Simulation summary

TaCl5 adsorbed on bare Si(100), with buckled dimers (p(2×2)), coverage 0.85 per nm², intact; HSE06-D3//r2SCAN+rVV10 (remark: the same calculation in r2SCAN+rVV10 missed its lab check; partly dissociated, with a bond stretched by over 18%; at best metastable, as a reacted form is lower in r2SCAN+rVV10); adsorption energy (negative if bound): -2.50 eV
ligand redistribution TiCl₄(g) + Al(C₂H₅)₃(g) → Ti(C₂H₅)Cl₃(g) + Al(C₂H₅)₂Cl(g); ωB97M-V//ωB97X-D3(BJ) (remark: not checked against measurements); transition-state enthalpy at 298 K (relative to the separated reactants, singlet path, step 1 of 2): -18.4 kJ/mol
gaseous WF5(OEt), name: ethoxopentafluorotungsten; PBE0-D3(BJ)//ωB97X-D3(BJ) (remark: not checked against measurements); vertical ionization energy: 12.02 eV; vertical electron affinity: 1.79 eV; adiabatic electron affinity: 2.28 eV; anion vertical detachment energy: 2.92 eV
amorphous InGaZnO₄, In atom (bonded to 6 O; 2.56 Å from the defect) at interstitial H (charge -1; as a hydroxyl; nearest metals Zn at 2.4 Å, Zn at 2.5 Å, In at 2.6 Å, Zn at 3.0 Å and Ga at 3.4 Å); HSE06 on r2SCAN geometries (remark: such values missed their lab check, which had only other elements; a learned potential made the glass; metals trap two of the electrons, and in HSE06 such forms are almost never as stable as charge +1); quadrupole coupling C_Q of ¹¹⁵In: -213 MHz
the gas-phase reaction GaBr3(SMe2) → GaBr3 + Me2S; PBE0-D3(BJ) (remark: this method missed its lab check); bond dissociation enthalpy at 298 K: 110.7 kJ/mol; reaction entropy at 298 K and 1 bar: 158 J/(mol K)
bare Mo(110), one impact of a neutral 25 eV Ar atom, incident along the normal, on a line that passes 0.87 Å from Mo at the top and 0.84 Å from Mo 2.1 Å below the top, slab at 0 K, depths below the host's highest atom, negative above it; r2SCAN molecular dynamics (remark: one trajectory, not a mean); distance from the projectile to its nearest atom (at 1.2 fs): 4.21 Å; distance from the projectile to its nearest atom (at 7.1 fs): 3.58 Å; distance from the projectile to its nearest atom (at 13 fs): 2.95 Å; distance from the projectile to its nearest atom (at 19 fs): 2.34 Å; distance from the projectile to its nearest atom (at 25.3 fs): 1.78 Å; distance from the projectile to its nearest atom (at 30 fs): 1.60 Å
cubic BAs, Mg interstitial (Mgᵢ); HSE06 (remark: a lower state may be missing; a less sure level; may be too deep; this method missed its lab check); transition level above valence band (+2/+1): 1.49 eV; transition level below conduction band (+2/+1): 0.33 eV; transition level above valence band (+1/0): 1.81 eV; transition level below conduction band (+1/0): 0.01 eV
bond-breaking step that turns adsorbed SiClF into adsorbed SiCl plus fluorine adatom on Si/Ti-terminated Ti₅Si₃(0001); rev-vdW-DF2 (remark: this method missed its lab check; the program warned about an electronic state; the barrier may be too low, as DFT didn't follow the whole path); activation barrier from the adsorbed reactant: 0.35 eV
β-Si₃N₄, B interstitial (Bᵢ), in the energetically most favorable arrangement on its migration route; HSE06 (remark: a rival form or path lies close; not checked against measurements); relaxation volume (charge -1, Fermi level at the valence band top): 10.7 Å³; relaxation volume (charge -1, Fermi level at the conduction band bottom): 8.5 Å³
rutile-type TiO₂ with 1 Si substituted for Ti per 8 formula units, film orientation: (001), biaxial strain: -2%, SG: C2/m; GGA-PBEsol (remark: not checked against measurements); strain energy relative to the stress-free cell: 26.7 meV per formula unit; mean in-plane stress (positive if tensile): -7.4 GPa
bare monoclinic HfO2(001), etch step *HfCl + HCl(g) → *HfCl-Cl + H (on 1 O) (HCl splitting its H-Cl bond; once the site has reacted with 1 HCl), 1.06 nm² cell; transition-state theory on r2SCAN+rVV10 (remark: not checked against measurements; the surface is metastable, as it has a lower form); log10 of the rate of crossing the barrier in s⁻¹ (from the gas at 1 Torr, per free site, 250 °C): 4.8; log10 of the rate of crossing the barrier in s⁻¹ (from the gas at 1 Torr, per free site, 600 °C): 3.9
amorphous indium gallium zinc oxide with an atomic ratio of In:Ga:Zn = 2:1:3, O atom (bonded to 2 In and 2 Zn; 2.99 Å from the defect) at an O vacancy holding one H (charge +1; as H on metal; the missing O was bonded to 1 In, 1 Ga and 2 Zn; nearest metals Ga at 1.8 Å, Zn at 2.0 Å, Zn at 2.4 Å, In at 2.6 Å and Zn at 3.5 Å); LAK on r2SCAN geometries (remark: such values missed their lab check; a learned potential made the glass); quadrupole coupling C_Q of ¹⁷O: 5.18 MHz